PBEsol predicts that monoclinic Fe3Co2Ni3B4 in Cm, #8 has an average distance d_avg from Co to the 15 nearest atoms of 2.444 Å and an average distance d_avg from Fe to the 15 nearest atoms of 2.447 Å.